First-principles data

We ran GGA-PBE on the (11-20) surface of CaGeSi (R3m) (9.8 Å film) and found that its mean distance to the nearest neighbour is 2.619 Å, its distance between the film's outermost nuclei is 8.258 Å and its shortest distance between two atoms is 2.397 Å.
We ran GGA-PBEsol on the CdHgSTe (11-20) surface (P3m1) (8.7 Å slab) and found that its mean distance to the nearest neighbour is 2.563 Å, its distance between the film's outermost nuclei is 7.549 Å and its shortest distance between two atoms is 2.464 Å.
When the YSc2InN4 (1 0 0) surface (I4/mmm) (7.0 Å slab) is calculated with GGA-PBEsol, the mean distance to the nearest neighbour is 2.250 Å, the distance between the film's outermost nuclei is 4.719 Å and the shortest distance between two atoms is 2.195 Å.
We ran GGA-PBE on the L10 iron palladium (1 1 0) surface (3.8 Å slab) and found that its mean distance to the nearest neighbour is 2.541 Å, its distance between the film's outermost nuclei is 1.954 Å and its shortest distance between two atoms is 2.493 Å.
We ran GGA-PBE on the (100) surface of AgCuAs2Te2 (Pmn21) (6.5 Å film) and found that its mean distance to the nearest neighbour is 2.530 Å, its distance between the film's outermost nuclei is 4.904 Å and its shortest distance between two atoms is 2.396 Å.
When the VTiTaC3 (1 1 0) surface (I4mm) (8.6 Å slab) is calculated with GGA-PBEsol, the mean distance to the nearest neighbour is 2.046 Å, the distance between the film's outermost nuclei is 6.618 Å and the shortest distance between two atoms is 1.923 Å.
We ran GGA-PBE on the ordered PtGe0.5Si0.5 (0 1 0) surface (Pmc21) (6.1 Å slab) and found that its mean distance to the nearest neighbour is 2.386 Å, its distance between the film's outermost nuclei is 4.512 Å and its shortest distance between two atoms is 2.328 Å.
When the (110) surface of antifluorite K2PtCl6 (Fm-3m) (3.4 Å film) is calculated with GGA-PBEsol, the mean distance to the nearest neighbour is 2.498 Å, the distance between the film's outermost nuclei is 3.287 Å and the shortest distance between two atoms is 2.322 Å.
We ran GGA-PBEsol on the ordered Sc0.6In0.4N (1 0 0) surface (C2/m) (13.8 Å slab) and found that its mean distance to the nearest neighbour is 2.173 Å, its distance between the film's outermost nuclei is 12.63 Å and its shortest distance between two atoms is 1.991 Å.
We ran GGA-PBEsol on the KSr2AsI2 (11-20) surface (P-6m2) (6.7 Å slab) and found that its mean distance to the nearest neighbour is 3.168 Å, its distance between the film's outermost nuclei is 4.965 Å and its shortest distance between two atoms is 2.917 Å.
When a slab model of the (100) surface of ruthenium diboride (approximately 7 Å thick, with Ir on the outermost Ru sites) is calculated with GGA-PBEsol, the mean distance to the nearest neighbour is 1.881 Å, the height between the outermost atoms is 5.697 Å and the distance from a replaced site to the nearest atom of the rest of the film is 2.076 Å.
When the SrCd2P2 (0001) surface (P-3m1) (22.0 Å slab) is calculated with GGA-PBE, the mean distance to the nearest neighbour is 2.737 Å, the distance between the film's outermost nuclei is 19.67 Å and the shortest distance between two atoms is 2.591 Å.
We ran GGA-PBE on the TiNbC2 (10-10) surface (R-3m) (4.5 Å slab) and found that its mean distance to the nearest neighbour is 2.031 Å, its distance between the film's outermost nuclei is 3.421 Å and its shortest distance between two atoms is 2.001 Å.
We ran GGA-PBE on the HfNbO4 (1 0 0) surface (Pmmn) (7.1 Å slab) and found that its mean distance to the nearest neighbour is 2.005 Å, its distance between the film's outermost nuclei is 5.652 Å and its shortest distance between two atoms is 1.952 Å.
When the Cr3S4 (0 0 1) surface (C2/m) (5.2 Å slab) is calculated with GGA-PBEsol (remark: not the ground state), the mean distance to the nearest neighbour is 2.171 Å, the distance between the film's outermost nuclei is 4.220 Å and the shortest distance between two atoms is 2.117 Å.
We ran GGA-PBE on the AgPS3 (1 1 0) surface (C2/m) (17.0 Å slab) and found that its mean distance to the nearest neighbour is 2.144 Å, its distance between the film's outermost nuclei is 14.81 Å and its shortest distance between two atoms is 1.989 Å.
We ran GGA-PBEsol on the cubic boron nitride (1 1 0) surface (14.0 Å slab) and found that its mean distance to the nearest neighbour is 1.534 Å, its distance between the film's outermost nuclei is 12.75 Å and its shortest distance between two atoms is 1.454 Å.
When a slab model of the (001) surface of molybdenum (approximately 11 Å thick, with W on the outermost Mo sites) is calculated with GGA-PBEsol, the mean distance to the nearest neighbour is 2.654 Å, the height between the outermost atoms is 9.101 Å and the distance from a replaced site to the nearest atom of the rest of the film is 2.614 Å.
When the (11-20) surface of ZrMoN2 (P-6m2) (4.4 Å film) is calculated with GGA-PBEsol, the mean distance to the nearest neighbour is 2.083 Å, the distance between the film's outermost nuclei is 3.006 Å and the shortest distance between two atoms is 2.003 Å.
We ran DFT-LDA on the (110) surface of CoNiIn2 (P4/mmm) (6.5 Å film) and found that its mean distance to the nearest neighbour is 2.590 Å, its distance between the film's outermost nuclei is 4.637 Å and its shortest distance between two atoms is 2.520 Å.
When the (110) surface of ScTaGa2As2 (F222) (6.6 Å film) is calculated with GGA-PBEsol, the mean distance to the nearest neighbour is 2.589 Å, the distance between the film's outermost nuclei is 6.974 Å and the shortest distance between two atoms is 2.497 Å.
When the chromium(II) fluoride (0 1 0) surface (P21/c) (9.3 Å slab) is calculated with GGA-PBEsol, the mean distance to the nearest neighbour is 1.955 Å, the distance between the film's outermost nuclei is 8.605 Å and the shortest distance between two atoms is 1.935 Å.
When the (111) surface of Au3Cu (Pm-3m) (11.5 Å film) is calculated with r²SCAN, the mean distance to the nearest neighbour is 2.781 Å, the distance between the film's outermost nuclei is 9.297 Å and the shortest distance between two atoms is 2.734 Å.
We ran GGA-PBEsol on the (100) surface of TaNbN2 (Imm2) (7.3 Å film) and found that its mean distance to the nearest neighbour is 2.129 Å, its distance between the film's outermost nuclei is 5.711 Å and its shortest distance between two atoms is 2.039 Å.